DFT results

Co_2/NH-TiN(111) (full NH layer on the next N sites), lowest form found, unreacted with the surface
functional: r2SCAN+rVV10
remark: this method missed its lab check; rests on an intact structure that is metastable against reacting with the surface; an idealized termination; the reference is hcp Co, though this method puts fcc lower
energy per atom relative to the bulk metal: 1.79 eV

cluster of 5 Pd atoms on Si(111) with each top Si atom bonded to one CH3, lowest form found, unreacted with the surface
functional: DFT (PBEsol)
remark: the same calculation in r2SCAN+rVV10 missed its lab check; may include a change of the surface itself; rests on an intact structure that is metastable against reacting with the surface
energy per atom relative to the bulk metal: 1.87 eV
binding energy per atom against free atoms (positive if bound): 2.57 eV

Co4 cluster adsorbed on the clean (-111) surface of monoclinic HfO2, lowest form found, unreacted with the surface
functional: r2SCAN+rVV10
remark: this method missed its lab check; the reference is hcp Co, though this method puts fcc lower
energy per atom relative to the bulk metal: 1.83 eV

3-atom ruthenium nucleus on α-cristobalite SiO2(101) bearing 4.9 single (non-geminal) silanols per nm², lowest form found, unreacted with the surface
functional: DFT (PBEsol)
remark: the same calculation in r2SCAN+rVV10 missed its lab check; rests on an intact structure that is metastable against reacting with the surface; the flat form isn't level
energy per atom relative to the bulk metal: 4.31 eV
binding energy per atom against free atoms (positive if bound): 3.46 eV

Pd_2 on clean W-terminated WC(0001), lowest form found, unreacted with the surface
functional: RPBE
remark: the same calculation in r2SCAN+rVV10 missed its lab check; this method wrongly makes the bulk metal magnetic
energy per atom relative to the bulk metal: -0.70 eV

Cu_6 cluster on the clean α-MoO3(010) surface, lowest form found, unreacted with the surface
functional: r2SCAN+rVV10
remark: this method missed its lab check; may include a change of the surface itself
energy per atom relative to the bulk metal: 1.00 eV
binding energy per atom against free atoms (positive if bound): 3.14 eV
energy to split into adsorbed clusters of 4 and 2 atoms: -0.08 eV
energy to split into adsorbed clusters of 3 and 3 atoms: 0.44 eV

a 6-atom Au cluster on a free monolayer of MoS2, with one top S in 16 missing, lowest form found, unreacted with the surface
functional: DFT (PBEsol)
remark: the same calculation in r2SCAN+rVV10 missed its lab check
energy per atom relative to the bulk metal: 0.99 eV
binding energy per atom against free atoms (positive if bound): 2.75 eV

adsorbed tungsten cluster of 6 atoms on single-layer MoSe2, lowest form found, unreacted with the surface
functional: rev-vdW-DF2
remark: the same calculation in r2SCAN+rVV10 missed its lab check
energy per atom relative to the bulk metal: 3.15 eV
binding energy per atom against free atoms (positive if bound): 5.58 eV

a 3-atom Rh cluster on bare C54-TiSi2(001), lowest form found, including any reaction with the surface
functional: DFT (PBEsol)
remark: the same calculation in r2SCAN+rVV10 missed its lab check; it reacts with the surface, and a lower structure may well be missing; the thin slab distorts; the surface is metastable, as it has a lower form
energy per atom relative to the bulk metal: -0.67 eV
binding energy per atom against free atoms (positive if bound): 7.34 eV

a 5-atom Au cluster on monolayer 1T-HfS2, lowest form found, unreacted with the surface
functional: r2SCAN+rVV10
remark: this method missed its lab check
energy per atom relative to the bulk metal: 1.37 eV
binding energy per atom against free atoms (positive if bound): 2.45 eV
energy to split into adsorbed clusters of 3 and 2 atoms: 1.60 eV

a 5-atom Ru cluster on bare monoclinic ZrO2(-111), lowest form found, unreacted with the surface
functional: r2SCAN+rVV10
remark: this method missed its lab check
energy per atom relative to the bulk metal: 2.42 eV
binding energy per atom against free atoms (positive if bound): 4.25 eV
energy to split into adsorbed clusters of 3 and 2 atoms: 3.23 eV

2-atom Mo cluster on bare Si0.5Ge0.5(100), with buckled dimers (p(2×2)), lowest form found, unreacted with the surface
functional: rev-vdW-DF2
remark: the same calculation in r2SCAN+rVV10 missed its lab check; an atom lies within the surface; rests on an intact structure that is metastable against reacting with the surface
energy per atom relative to the bulk metal: 1.75 eV
binding energy per atom against free atoms (positive if bound): 5.01 eV